compound, symmetry, system, method, remark, result
"monoclinic (P21/c) ZrO2:Ge, 6.25% cation substitution, dopants in successive adjacent cation planes perpendicular to the polar phase's c direction", -, unstrained Zr30Ge2O64 supercell, r²SCAN+rVV10, not checked against measurements, bulk modulus (Voigt–Reuss–Hill average) 209 GPa; shear modulus (Voigt–Reuss–Hill average) 85 GPa
isolated neutral B–Tl diatomic system, -, "zero of energy at infinitely separated atoms, lowest electronic state obtained", scalar-relativistic Hartree-Fock, "not checked against measurements; lacks spin-orbit coupling, which matters here", potential energy of interaction with the atoms 1.4 Å apart 10.64 eV; potential energy of interaction with the atoms 1.5 Å apart 6.857 eV; potential energy of interaction with the atoms 1.6 Å apart 4.226 eV; potential energy of interaction with the atoms 1.8 Å apart 1.206 eV; potential energy of interaction with the atoms 2 Å apart -0.031 eV
Cl on O's site in amorphous In-Zn oxide (In:Zn = 2:1), -, -, DD-PBE0, a learned potential made the glass; not checked against measurements, "RMS deviation of the O vacancy filling reaction energy from its site average (source ½Cl2, q = +2 unfilled and +1 filled, electron chemical potential at the CBM) 0.94 eV"
bond scission in a free TiCl2(NH2) molecule to form TiCl2 and NH2, -, -, PBE0-D3(BJ)//ωB97X-D3(BJ), not checked against measurements, energy required to break the bond at T = 0 K 3.80 eV
the gas-phase dissociative electron attachment e⁻ + ZrCl3(NSi2H6) → ZrCl2(NSi2H6)⁻ (rearranged) + Cl, -, -, B2GP-PLYP-D3(BJ)//ωB97X-D3(BJ), not checked against measurements, thermochemical reaction threshold ΔE(0 K) 3.76 eV
BiNi2Y5, I4/mcm, at the r2SCAN equilibrium geometry, LAK, -, average carrier speed at the Fermi level 2.26 ×10⁵ m/s
the gas-phase protolysis Ti(N(CH3)2)3Cp + HCl → Ti(N(CH3)2)2CpCl + HN(CH3)2, -, -, PW6B95-D3(BJ)//ωB97X-D3(BJ), the same calculation in ωB97M-V missed its lab check on transition metals' reaction enthalpies, ΔH of reaction at 298 K -109.1 kJ mol⁻¹
amorphous TiO2 with 4.1 OH per nm², -, "reaction EtOH → OEt* + H* (by O-H scission; EtOH = ethanol), 1.46 nm² cell, gas at 10 Pa", transition-state theory on ωB97M-V//r²SCAN+rVV10, "r2SCAN+rVV10 missed its lab check on sticking probabilities; one patch of a glass that a learned potential made; the product can fall back, so it assumes a further step that takes 1 s; the saddle may be that of another motion; with estimated vibrations", "log10 of the net rate per site in s⁻¹ at 150 °C, ignoring competing reactions -6.8; log10 of the net rate per site in s⁻¹ at 250 °C, ignoring competing reactions -7.7; log10 of the net rate per site in s⁻¹ at 350 °C, ignoring competing reactions -8.5; log10 of the net rate per site in s⁻¹ at 450 °C, ignoring competing reactions -9.1"
the reaction CH3CH(CH3)OH* → CH3CH(CH2)OH* + H* on Ru(0001), -, -, optB88-vdW//rev-vdW-DF2, not checked against measurements, ΔrE for separately adsorbed species -0.09 eV
non-crystalline SiCN hydrogenated to 39 at.% H (cell formula Si36N22C28H54), -, "one Ne atom, at the bottleneck of one simulation cell, centered 2.17 Å from the nearest atom of the unperturbed glass, shortest guest–host contact Ne···H 2.28 Å", rev-vdW-DF2 on r²SCAN+rVV10 geometries, not checked against measurements; the glass is a bond-switching model, "ETS − E_gas for permeation (TS: highest point of the easiest path through the glass, gas: free-gas reference state) 0.08 eV; migration barrier from the lowest-energy site to the highest saddle point on the most favorable path through the glass 0.18 eV"
gas-phase ion-pair formation e⁻ + Ir(acac)(CO) → Ir(CO)⁺ + acac⁻ + e⁻, -, acac: acetylacetonato, B2GP-PLYP-D3(BJ)//ωB97X-D3(BJ), not checked against measurements, thermochemical reaction threshold ΔE(0 K) 9.65 eV
atomic Al adsorbed on an L1_2 Al3Lu(100) slab ending in a mixed Al–Lu layer, -, "without reconstruction, thermodynamically most stable termination", RPBE, not checked against measurements, "effective formation energy (stoichiometric bulk reference, 300 °C) 0.99 eV"